ZnAs2O4 [P42/mbc] | DFT-r2SCAN | mass density: 4.64 g cm⁻³ | energy relative to competing phases: 20 meV per atom | atomisation energy per atom: 4.04 eV atom⁻¹ [experimental value: ZnAs2O4 (leiteite, P21/c): density 4.62 g/cm³ (single crystal)]
LuAl23B48 [P6/mmm] | DFT-r2SCAN | rigidity modulus: 124 GPa | modulus of elasticity in tension: 305 GPa
TiO2 [C2/m] | DFT-r2SCAN | calculated smallest valence-to-conduction band separation at the same k-point: 3.05 eV [experimental value: TiO2 (anatase, I41/amd): smallest direct gap 3.5 eV]
Sr3Mg4ON4 [C2/m] | DFT-r2SCAN | formation energy: -1.19 eV atom⁻¹
PdAlTe2 [R-3m] | r2SCAN+rVV10 | energy cost of exfoliation per unit area (ΔE_exf): 20.1 meV Å⁻²
Ac7ZnGa3ThN12 [P-1] | r2SCAN+rVV10 | V/N: 16.6 Å³/atom
NiPbBi2 [Pnma] | DFT-r2SCAN | net spin moment: 0.00 μB/atom
KZr2O3 [P63/mmc] | DFT-r2SCAN | bulk elastic modulus: 131 GPa
Zr3Si3TeSe2 [P4/nmm] | r2SCAN+rVV10 | mass density: 5.99 g cm⁻³ | energy relative to competing phases: -3 meV per atom | atomisation energy per atom: 5.59 eV atom⁻¹ | DOS at E_F: 0.15 per eV per atom
CrZr6Br12 [R-3] | DFT-r2SCAN | net spin moment: 0.00 μB/atom
Pd3Cu [P-3m1] | DFT-r2SCAN | formation energy: -0.05 eV atom⁻¹
ordered Cd0.75Zn0.25O [Pmn21], N_O | the study of a defect (r2SCAN, against HSE06's band edges) | defect formation energy E_f (E_F at midgap, most favorable chemical potentials): 3.10 eV
Sm4Be2Al2O11 [C2] | DFT-r2SCAN | mass density: 6.95 g cm⁻³ | energy relative to competing phases: 58 meV per atom
Ti4AlPbC2 [P63/mmc] | DFT-r2SCAN | rigidity modulus: 93 GPa | modulus of elasticity in tension: 228 GPa
AcSBr [P21/c] | DFT-HSE06 | calculated smallest valence-to-conduction band separation at the same k-point: 4.21 eV | calculated electronic band gap E_g with SOC included: 4.13 eV
BaLaY4O8 [P21/m] | DFT-r2SCAN | net spin moment: 0.00 μB/atom